| Formula | Method | Resistivity times mean free path along worst axis [×10⁻¹⁶ Ω m²] | Spin polarisation of current [%] |
|---|---|---|---|
| L10 iron palladium | r2SCAN | 8.41 | 37 |